optB88-vdW run on Au2Ag5Zn4 (C2/m), Ni at the Zn position (next to 7 Ag, 2 Au and 3 Zn), substitution level 1/12 (remark: doubtful: it includes the strain energy of another functional's geometry) finished: substitution energy = 0.63 eV
HSE06 run on Ca8As5P (I-4), Ge substituting for As (site 1 of 2), 1 in 10 finished: substitution energy = 1.38 eV
PET-OMat-S (machine-learned potential) run on Zr3Pt4 (R-3), Co at the Pt position (site 1 of 3), substitution level 1/16 finished: substitution energy = 1.20 eV
PET-OMAD-S (machine-learned potential) run on Pb4Sn2S3Se3 (P1), In at the Sn position (next to 2 S and 4 Se), substitution level 1/4 finished: substitution energy = 0.09 eV
rVV10 run on 6R-tantalum diselenide (R3m), Ge at the Se position (site 1 of 4), substitution level 1/16 (remark: doubtful: the cells may differ in a second way, such as a distortion that only some of them made, so their differences needn't come from the stated change) finished: substitution energy = 1.99 eV
r²SCAN run on melilite Sr2CoGe2O7, Sb at the Co position, substitution level 1/4 finished: substitution energy = 2.00 eV
PET-OMat-S (machine-learned potential) run on Zr4NiGe (I422), Sb substituting for Ge, 1 in 4 finished: substitution energy = 0.46 eV
MS-PBEl run on Mg2Si (magnesium silicide) (Pnma), Sb at the Si position, substitution level 1/16 (remark: doubtful: it includes the strain energy of another functional's geometry) finished: substitution energy = -0.66 eV
SOGGA run on WMo3P6As2 (Cm), Si at the P position (site 2 of 6), substitution level 1/18 (remark: doubtful: it includes the strain energy of another functional's geometry) finished: substitution energy = 0.54 eV
HSE06 run on L12 Ni3Ge, Nb at the Ni position, substitution level 1/24 finished: substitution energy = 0.67 eV
PBEsol run on Mg2CdSe2Te (Cm), Hg at the Cd position, substitution level 1/6 finished: substitution energy = 0.65 eV
r²SCAN+rVV10 run on TaIrZn2 (F-43m), Cu at the Zn position (next to 4 Ir and 4 Zn), substitution level 1/16 finished: substitution energy = 0.58 eV
r²SCAN run on In6AlSb7 (Cm), Ge at the In position (site 4 of 6), substitution level 1/18 (remark: doubtful) finished: substitution energy = 1.31 eV
HSE06 run on Sc2MnTeO8 (Cmmm), vanadium at the Te position, substitution level 1/4 (remark: doubtful: it includes the strain energy of another functional's geometry) finished: substitution energy = -1.40 eV
LDA run on In3Al5P8 (R3m), Ti substituting for Al (site 4 of 5), 1 in 20 (remark: doubtful: it includes the strain energy of another functional's geometry) finished: substitution energy = 1.04 eV
PET-OMat-S (machine-learned potential) run on Ti3AgS6 (P-31c), Br at the S position, substitution level 1/24 finished: substitution energy = -0.13 eV
r²SCAN+SOC run on CuCd2GaTe4 (I-42m), Al at the Cd position, substitution level 1/8 (remark: doubtful: it includes the strain energy of another functional's geometry) finished: substitution energy = 0.82 eV
HSE06+D3(BJ) run on Pt5Se8Te2 (P-1), Cl at the Se position (site 1 of 4), substitution level 1/16 finished: substitution energy = 0.79 eV
PBEsol run on Zr3IrN (Cmcm), Nb at the Zr position (15-fold site), substitution level 1/18 finished: substitution energy = 0.73 eV
r²SCAN run on MgCd2Se3 (P1), Cl at the Se position (site 1 of 6), substitution level 1/12 finished: substitution energy = 0.80 eV
r²SCAN run on Zr2WMo3 (R-3m), Ti at the W position, substitution level 1/4 finished: substitution energy = -0.02 eV
PBEsol run on Ga3Al4BN8 (Cm), In substituting for Ga (site 2 of 2), 1 in 12 (remark: doubtful: the cell isn't fully relaxed) finished: substitution energy = 1.96 eV
r²SCAN+rVV10 run on YScB4 (P6/mmm), Zr at the Y position, substitution level 1/9 finished: substitution energy = -1.02 eV
HSE06 run on A15 Mo3Al (Pm-3n), W at the Al position, substitution level 1/8 (remark: doubtful: it includes the strain energy of another functional's geometry) finished: substitution energy = 2.03 eV